First-principles data

We ran PET-OMAD-S (machine-learned potential) on SrBa3Au4 [P3m1] and found that its modulus of rigidity (Hill average) is 6.11 GPa, its E_Hill is 16.81 GPa, its C11 is 55.56 GPa, its C12 is 36.48 GPa, its C13 is 8.63 GPa and its C33 is 22.31 GPa.

We ran PET-MAD-S 1.6 (machine-learned potential) on Rb2AgAuH6 [I4/mmm] and found that its modulus of rigidity (Hill average) is 18.34 GPa, its E_Hill is 41.50 GPa, its C11 is 44.97 GPa, its C12 is 4.05 GPa, its C13 is 5.64 GPa and its C33 is 48.64 GPa.

When orthorhombic NiCo3Ca2Si4 [C222, #21] is calculated with PET-OMat-S (machine-learned potential), the modulus of rigidity (Hill average) is 70.94 GPa, the E_Hill is 174.7 GPa, the Poisson's ratio from the Hill-averaged bulk and shear moduli is 0.232, the polycrystalline longitudinal sound velocity is 6.560 km s⁻¹, the transverse acoustic velocity vT in polycrystalline form is 3.877 km s⁻¹ and the Debye temperature (elastic) is 517.8 K.

When tetragonal HfBa2O4 [I4/mmm, #139] is calculated with r2SCAN meta-GGA, the modulus of rigidity (Hill average) is 62.21 GPa, the E_Hill is 159.1 GPa, the C11 is 242.1 GPa, the C12 is 59.90 GPa and the C13 is 68.96 GPa.

When orthorhombic Zn2CaO3 [Immm, #71] is calculated with SevenNet-l3i5 (machine-learned potential), the modulus of rigidity (Hill average) is 47.05 GPa, the E_Hill is 124.8 GPa, the Poisson's ratio from the Hill-averaged bulk and shear moduli is 0.326, the polycrystalline longitudinal sound velocity is 5.996 km s⁻¹, the transverse acoustic velocity vT in polycrystalline form is 3.048 km s⁻¹ and the Debye temperature (elastic) is 444.7 K.

We ran PET-MAD-S 1.6+D3(BJ) (machine-learned potential) on tetragonal carbon disulfide [P4_2/mnm, #136] (at 1.5 GPa) and found that its modulus of rigidity (Hill average) is 6.13 GPa, its E_Hill is 16.13 GPa, its C11 is 17.26 GPa, its C12 is 11.92 GPa, its C13 is 13.25 GPa and its C33 is 22.10 GPa.

When rhombohedral ScLiSeTe [R3m, #160] is calculated with DFT (PBEsol), the modulus of rigidity (Hill average) is 5.40 GPa, the E_Hill is 15.19 GPa, the C11 is 53.60 GPa, the C12 is 39.49 GPa and the C13 is 25.75 GPa.

We ran PET-OMAD-S (machine-learned potential) on tetragonal ZnLiPtPd [I4/mmm, #139] (same cell size and shape as PdPtAuZn) and found that its modulus of rigidity (Hill average) is 33.41 GPa, its E_Hill is 85.17 GPa, its C11 is 132.2 GPa, its C12 is 48.40 GPa, its C13 is 54.37 GPa and its C33 is 55.44 GPa.

When orthorhombic Ni2Pd2PtFe3 [Amm2, #38] is calculated with EAM (force field), the modulus of rigidity (Hill average) is 43.32 GPa, the E_Hill is 118.8 GPa, the Poisson's ratio from the Hill-averaged bulk and shear moduli is 0.371, the polycrystalline longitudinal sound velocity is 4.303 km s⁻¹, the transverse acoustic velocity vT in polycrystalline form is 1.948 km s⁻¹ and the Debye temperature (elastic) is 281.1 K.

When TiSn4C5 [P3m1] is calculated with PET-OMat-S (machine-learned potential), the modulus of rigidity (Hill average) is 73.46 GPa, the E_Hill is 185.1 GPa, the C11 is 251.7 GPa, the C12 is 80.29 GPa, the C13 is 59.76 GPa and the C33 is 252.8 GPa.

We ran PET-OMAD-S (machine-learned potential) on orthorhombic Ru6W [Immm, #71] and found that its modulus of rigidity (Hill average) is 134.0 GPa, its E_Hill is 351.5 GPa, its Poisson's ratio from the Hill-averaged bulk and shear moduli is 0.311, its polycrystalline longitudinal sound velocity is 6.015 km s⁻¹, its transverse acoustic velocity vT in polycrystalline form is 3.148 km s⁻¹ and its Debye temperature (elastic) is 436.4 K.

We ran MACE-MPA-0 (machine-learned potential) on trigonal CuNi2Ru3 [P3m1, #156] and found that its modulus of rigidity (Hill average) is 104.2 GPa, its E_Hill is 270.4 GPa, its C11 is 388.4 GPa, its C12 is 166.3 GPa, its C13 is 133.6 GPa and its C33 is 366.2 GPa.